Simulation summary

| crystal | space group | case | method | remark | result |
|---|---|---|---|---|---|
| PbAu2P2 | Cmcm | at the r2SCAN equilibrium geometry, lattice constants ordered a < c < b | DFT-PBEsol | - | ρλ along the a axis at constant λ 13.3 ×10⁻¹⁶ Ω m²; product of bulk resistivity and electron mean free path for current along b, with constant mean free path 19.7 ×10⁻¹⁶ Ω m²; (ρ₀λ)_c, constant mean free path 16.1 ×10⁻¹⁶ Ω m²; product of bulk resistivity and electron mean free path ρ_0λ (constant λ, conductivity averaged over directions) 16.0 ×10⁻¹⁶ Ω m² |
| Ni2TiSn | Fm-3m | r2SCAN structure | DFT-PBEsol | the lattice has imaginary phonons at 295 K in one or more functionals | ρλ at constant λ 12.9 ×10⁻¹⁶ Ω m² |
| InHfCu2 | Fm-3m | - | LAK | not checked against measurements | ρλ at constant λ 12.6 ×10⁻¹⁶ Ω m² |
| SrMg2Pd | Cmcm | r2SCAN structure, axes a < c < b | LAK | - | ρλ along the a axis at constant λ 14.5 ×10⁻¹⁶ Ω m²; product of bulk resistivity and electron mean free path for current along b, with constant mean free path 24.9 ×10⁻¹⁶ Ω m²; (ρ₀λ)_c, constant mean free path 11.8 ×10⁻¹⁶ Ω m²; product of bulk resistivity and electron mean free path ρ_0λ (constant λ, conductivity averaged over directions) 15.5 ×10⁻¹⁶ Ω m² |